Simulation summary

We ran PET-OMat-S (machine-learned potential) on a neutral Se interstitial in Ca2LaSe3 (space group P-3m1) (24-atom cell, from the pure elements) and found that its formation energy E_f is 1.22 eV.